Crystal; Space group; Case; Theory; Remark; Result
K3NbO8; I-42m; neutral vacant potassium site (VK) (12-fold site), calculated in a cell of 24 atoms; r2SCAN; -; "cell spin magnetic moment 0.999 μ_B; largest local magnetic moment (spin contribution) 0.112 μ_B"
α-quartz BeF2; P3121; (0001) surface, 7.0 Å film; HSE06@PBE; -; calculated energy band gap 9.5 eV
sillimanite (Al2SiO5); Pnma; neutral Al vacancy (4-fold site), 32-atom cell; PBEsol; -; "cell spin magnetic moment 3 μ_B; largest local magnetic moment (spin contribution) 0.641 μ_B"
SnSSe; -; neutral vacant tin site (VSn) (next to 2 S and 4 Se) in a sheet, calculated in a cell of 27 atoms; PBEsol; -; "height difference Δz between the highest and lowest atoms 3.788 Å; mean outward NN displacement Δr around the defect -0.097 Å; maximum host-atom displacement 1.108 Å"
AlBN2; Cm; neutral vacant boron site (VB), calculated in a cell of 32 atoms; rev-vdW-DF2; -; "mean outward NN displacement Δr around the defect 0.234 Å; maximum host-atom displacement 0.340 Å"
(001) rock-salt aluminum arsenide surface; Fm-3m; film thickness 13.1 Å; PBE+D3(BJ); doubtful: it includes the strain energy of another functional's geometry; E_surf 0.7 J/m^2
HfO2; P42/nmc; N substituting for O, under -2% of biaxial strain in the (001) plane, 6.25% N; PBEsol; -; "cell length a 3.481 Å; c 5.215 Å; ⟨dNN⟩ (dopant site, 2-fold coordination) 2.075 Å; change in cell volume per atom 0.671 %"
MgSiO3 (magnesium metasilicate); R3c; (11-20) face, film thickness 9.7 Å; PBEsol+D3(BJ); doubtful: it includes the strain energy of another functional's geometry; E_surf 2.2 J/m^2
InGaSSe; R3m; -; PBE+D3; -; reciprocal of the direction-averaged inverse hole effective mass 0.247 mₑ
Hf2N2S; P-3m1; V substituting for Hf, 1 in 12; LDA; doubtful: the moment doesn't fit the electron count, so bands are partly filled on this k-mesh; "calculated largest spacing between adjacent energy levels near the Fermi level 0.363 eV; calculated ε(lowest unoccupied) − ε(highest occupied) 0.000 eV"
NaInSe2; R-3m; sulfur dopant on a selenium site (SSe), 1 out of 14; PBEsol; -; substitution energy E_sub -0.2 eV
Cu2CdSnTe4; I-42m; Pd substituting for Cu, 1 in 8; PBEsol0; -; largest local magnetic moment (spin contribution) 0.505 μ_B